hybrid DFT (HSE06) run on Y3C2Br (P-3m1), (11-20) surface, 7.2 Å film finished: theoretical band-gap energy = 1.00 eV
DFT (PBE) run on (112̄0) CoNiCu surface (No. 156), film thickness 3.8 Å finished: ⟨dNN⟩ = 2.370 Å, slab thickness between the outermost nuclei = 2.502 Å, shortest nearest-neighbor distance = 2.195 Å
DFT (PBEsol) run on GeSb₂S₂Te₂, neutral S_Te (next to 3 Sb) in a sheet, 28-atom simulation cell, with respect to the elemental phases (remark: doubtful: it includes the strain energy of another functional's geometry) finished: E_f = -0.21 eV
DFT (PBE) run on SiC4 (R3m), N substituting for C (site 8 of 8), 1 in 32 (remark: doubtful) finished: total spin magnetic moment of the cell = 0.125 Bohr magnetons, maximum local spin moment = 0.005 Bohr magnetons
DFT (PBEsol) run on willemite-II Si3N4 (I-43d), neutral H interstitial, 28-atom cell finished: theoretical widest band gap in the vicinity of the Fermi level = 3.869 eV, theoretical HOMO-LUMO gap = 0.000 eV [measured: undoped Si3N4 (c (cubic), Fd-3m): band gap = 4.8 eV]
HSE03 run on (0 0 1) rock-salt ytterbium(II) telluride surface, film thickness 12.5 Å (remark: 4f levels left out) finished: CBM depth below vacuum = 3.02 eV
DFT (PBE) run on HAlO2, sheet finished: ionisation energy = 5.58 eV
DFT (PBE) run on ScInAl₄N₆ (No. 8), Pb_Al (site 2 of 2), substitution level 1/12 finished: total spin magnetic moment of the cell = 0.929 Bohr magnetons, maximum local spin moment = 0.259 Bohr magnetons
PBE+D3 run on CdHg3Te4 (Pmm2), Ga substituting for Hg (site 1 of 4), 1 in 12 (remark: doubtful: it includes the strain energy of another functional's geometry) finished: substitution energy E_sub = -0.24 eV
HSE06@PBE run on CaSbAsO₆ (No. 149), neutral Caᵢ, 27-atom supercell (remark: doubtful) finished: theoretical widest band gap in the vicinity of the Fermi level = 2.608 eV
RPBE run on CoNiRu (No. 44) finished: D(E) averaged from about 0.2 eV below to about 0.2 eV above EF = 1.249 states/eV per atom, Fermi velocity averaged over the Fermi surface = 2.503 10⁵ m/s
DFT (r2SCAN) run on (0 1 0) CrTaN₂ surface (No. 8), film thickness 6.2 Å (remark: not the ground state) finished: net magnetization = 0.53 μB per atom
SevenNet-0 (machine-learned potential) run on (1 1 1) fluorite-type PtIn₂ surface, film thickness 11.2 Å finished: surface energy per unit area = 0.52 J/m²
DFT (PBE) run on (112̄0) ordered InP₀.₂As₀.₈ surface (No. 160), film thickness 8.7 Å finished: surface energy per unit area = 0.45 J/m²
DFT (r2SCAN) run on Nb₂CAs MAX phase, neutral V_As, 32-atom simulation cell, with respect to the elemental phases finished: E_f = 2.54 eV
hybrid DFT (HSE06) run on GeSiO4 (P21/c) finished: theoretical direct band gap = 4.519 eV
hybrid DFT (HSE06) run on (1 1 0) zinc-blende scandium(III) nitride surface, film thickness 6.8 Å finished: CBM depth below vacuum = 1.81 eV
HSE06@PBE run on ordered As₂S₁.₅Se₁.₅ (No. 8), nanosheet, 1-layer-thick film finished: theoretical direct band gap = 1.510 eV
DFT (PBEsol) run on Rb₂KAlF₆ (No. 225), Hg_K, substitution level 1/4 finished: lattice parameter a = 8.674 Å, ⟨dNN⟩ (dopant site, 6-fold coordination) = 2.514 Å, per-atom volume change ΔV/V0 = 0.681 %
PET-MAD-S 1.6 (machine-learned potential) run on Si3Ge3N8 (R-3m) finished: cell volume per atom = 9.0 Å3/atom
LAK run on HgIn (No. 166), neutral V_Hg, supercell of 32 atoms, under mercury-rich conditions (remark: doubtful: it includes the strain energy of another functional's geometry) finished: E_f = -0.45 eV
DFT (r2SCAN) run on Ta₃MoSe₈ (No. 8) (remark: doubtful: it includes the strain energy of another functional's geometry) finished: formation energy per atom = -0.87 eV atom⁻¹
DFT (PBEsol) run on hcp Cu (P63/mmc), Zn substituting for Cu, under -1.2% of biaxial strain in the (0001) plane, 6.25% Zn (remark: doubtful: differences from other cells or methods may come from unequal k-meshes, smearings or other settings) finished: c-axis lattice parameter = 4.194 Å, ⟨dNN⟩ (dopant site, 12-fold coordination) = 2.532 Å, per-atom volume change ΔV/V0 = 0.596 %
DFT (PBEsol) run on Al2InGaO6 (R3) (remark: doubtful) finished: harmonic average of the effective mass of holes over crystal directions = 1.672 m_e